crystal  case  theory  remark  result
OH-terminated amorphous SiO2 (4.1 OH nm⁻²)  band of the O-H stretch of hydrogen-bonded OH bonded to Si (the lower in wavenumber of 2 such; one mode per cell) at the reacting site before the step O-H* + (O)2Hf(C5H5)(NMe2)* → (O)3Hf(C5H5)* + HNMe2 (earlier: HfCp(NMe2)3 binds at O-H and loses NMe2 as HNMe2, then the grafted group loses NMe2 as HNMe2 to another O-H), lateral cell size 1.5 nm²  rev-vdW-DF2  not checked against measurements; one small patch, and a learned potential made the glass  IIR per cell (E ⊥ surface) 0.1 km/mol
bare (110) surface of InP  band of the umbrella of CH3 bonded to Si (3 modes per cell) at the reacting site after the step SiMe3(NMe2) → SiMe3* + NMe2*, lateral cell size 1.5 nm²  rev-vdW-DF2  not checked against measurements; the product may have lower forms  IIR per cell (E ⊥ surface) 8.2 km/mol
Si(111) with 100% of its topmost atoms present as Si–H (one H each)  band of the bend of SiH bonded to three Si (8 modes per cell) at the reacting site after the step Si-H* + SiMe3(NMe2) → Si-SiMe3* + HNMe2, lateral cell size 1.2 nm²  PBEsol  not checked against measurements; the product may have lower forms  IIR per cell (E ⊥ surface) 4.5 km/mol
O-covered Mo(110) (2×1, 0.5 ML, threefold hollows)  band of the in-plane vibration of H bonded to three Mo (the lower in wavenumber of 2 such; one mode per cell) at the reacting site after the step NH3 → NH2* + H* (NH3 dissociates at a bond to H), lateral cell size 1.1 nm²  PBEsol  not checked against measurements; the product may have lower forms  IIR per cell (E ⊥ surface) 0.0 km/mol
β-Si3N4(0001) with 6.0 NH2 and 6.0 NH per nm²  band of the twist of CH2 bonded to C and N (mixed with the rock of CH3 bonded to C; the lower in wavenumber of 2 such; one mode per cell) at the reacting site before the step N-Hf(NH2)(NEtMe)2* + NH3 → N-Hf(NH2)2(NEtMe)* + HNEtMe (earlier: Hf(NEtMe)4 binds at N-H and loses NEtMe as HNEtMe, then NH3 replaces the grafted group's NEtMe with NH2, releasing HNEtMe), 1.5 nm² cell  r2SCAN+rVV10  not checked against measurements  IIR per cell (E ⊥ surface) 0.0 km/mol
amorphous InGaZnO4 with 6.9 OH per nm²  band of the bend of OH bonded to In and Zn (the higher in wavenumber of 2 such; one mode per cell) at the reacting site after the step O-H* + O-SiH2(NHtBu)* → (O)2SiH2* + tBuNH2 (earlier: SiH2(NHtBu)2 binds at O-H and loses NHtBu as tBuNH2), 1.2 nm² cell  PBEsol  not checked against measurements; one small patch, and a learned potential made the glass; the product may have lower forms; rough, from few k-points  infrared intensity per cell, sum of the two in-plane polarizations 94 km/mol
clean Ir(111) surface  band of the symmetric Si-F stretch of F bonded to Si (one mode per cell) at the reacting site before the step F* + SiF3* → SiF4 (earlier: SiF4 dissociates at its bond to F), lateral cell size 1.0 nm²  rev-vdW-DF2  not checked against measurements  IIR per cell (E ⊥ surface) 81 km/mol
bare (110) surface of GaAs  band of the symmetric Mo-O stretch of O bonded to Ga and Mo (one mode per cell) at the reacting site after the step MoO2Cl2 → MoO2Cl* + Cl*, lateral cell size 1.4 nm²  PBEsol  not checked against measurements; the product may have lower forms  IIR per cell (E ⊥ surface) 0.1 km/mol
hydroxylated (-111) face of monoclinic-phase HfO2 with singly coordinated OH at 2.3 nm⁻² and bridging OH at 2.3 nm⁻²  band of the bend of OH bonded to two Hf (the 4th highest in wavenumber of 7 such; one mode per cell) at the reacting site before the step O-H* + O-Hf(OH)3* → (O)2Hf(OH)2* + H2O (earlier: HfCl4 binds at O-H and loses Cl as HCl, then H2O replaces the grafted group's Cl with OH, releasing HCl (three times)), lateral cell size 1.3 nm²  PBEsol  not checked against measurements  IIR per cell (E ⊥ surface) 41 km/mol
clean Cu(111) surface  band of the antisymmetric Ru-O stretch of O bonded to three Cu and Ru (mixed with the symmetric Cu-O stretch of O bonded to three Cu; antisymmetric Cu-O stretch of O bonded to three Cu and Ru; one mode per cell) at the reacting site after the step RuO4 → RuO3* + O*, lateral cell size 0.9 nm²  r2SCAN+rVV10  not checked against measurements; the product may have lower forms  IIR per cell (E ⊥ surface) 0.9 km/mol
clean Rh(111) surface  band of the C-H stretch of CH3 bonded to N (the higher in wavenumber of 2 such; 2 modes per cell) at the reacting site before the step NMe2* + H* → HNMe2 (earlier: HNMe2 dissociates at a bond to H), lateral cell size 1.0 nm²  PBEsol  not checked against measurements  IIR per cell (E ⊥ surface) 30 km/mol
bare Ru(0001)  band of the bend of CH bonded to two C and Ru (the 6th highest in wavenumber of 7 such; 3 modes per cell) at the reacting site after the step RuCp2 → Ru(C5H5)* + C5H5*, 1.0 nm² cell  PBEsol  not checked against measurements; the product may have lower forms  IIR per cell (E ⊥ surface) 0.2 km/mol
hydroxylated α-Al2O3(0001) with a bridging OH density of 15.3 nm⁻²  band of the Mo-F stretch of F bonded to Mo (one mode per cell) at the reacting site after the step O-H* + (O)2MoF4* → (O)3MoF3* + HF (earlier: MoF6 binds at O-H and loses F as HF, then the grafted group loses F as HF to another O-H), lateral cell size 1.4 nm²  PBEsol  not checked against measurements; the product may have lower forms; less sure, as it couples to atoms that were held  IIR per cell (E ⊥ surface) 63 km/mol
2×1-reconstructed (001) face of Si0.75Ge0.25 otherwise covered with hydrogen  band of the antisymmetric Si-H stretch of SiH3 bonded to Si (4 modes per cell) at the reacting site after the step Si2H6(g) → SiH3* + SiH3* (at the two atoms of one dimer (bare Si and bare Si)), lateral cell size 2.4 nm²  r2SCAN+rVV10  not checked against measurements; the product may have lower forms  IIR per cell (E ⊥ surface) 17 km/mol
bare W(110)  band of the W-O stretch of O bonded to C and W (mixed with the symmetric W-C stretch of C bonded to O, Ru and two W; one mode per cell) at the reacting site after the step Ru(dmbd)(CO)3 → Ru(dmbd)(CO)2* + CO* (dmbd = 2,3-dimethylbutadiene), 1.1 nm² cell  rev-vdW-DF2  not checked against measurements; the product may have lower forms  IIR per cell (E ⊥ surface) 0.1 km/mol
bare GaN(10-10)  band of the rock of CH3 bonded to Si (mixed with the antisymmetric Si-C stretch of CH3 bonded to Si; the 2nd highest in wavenumber of 3 such; one mode per cell) at the reacting site after the step SiMe3(NMe2) → SiMe3* + NMe2*, 1.0 nm² cell  rev-vdW-DF2  not checked against measurements; the product may have lower forms  IIR per cell (E ⊥ surface) 0.0 km/mol
clean Au(111) surface  band of the umbrella of CH3 bonded to N (one mode per cell) at the reacting site after the step SiMe3(NMe2) → SiMe3* + NMe2*, lateral cell size 1.2 nm²  PBEsol  not checked against measurements; the real surface's full reconstruction is left out; the product may have lower forms  IIR per cell (E ⊥ surface) 0.0 km/mol